Compound & Space group & Functional & b-axis refractive index at 589 nm & Principal refractive index at 589 nm (47° from a) & n (λ = 589 nm, E at 33° to c) \\
\hline
monoclinic Cs$_{6}$H$_{3}$IBr$_{2}$ & C2/m & r2SCAN+rVV10 shifted to the HSE06 gap & 1.70 & 1.71 & 1.72 \\